First-principles data

- Al8Pt2RhIr5 (Fmmm): DFT (LDA) (remark: doubtful: it includes the strain energy of another functional's geometry) ΔE_mix vs. Pmmm Rh3PtAl4 and Pmmm Ir3PtAl4 0.861 meV/atom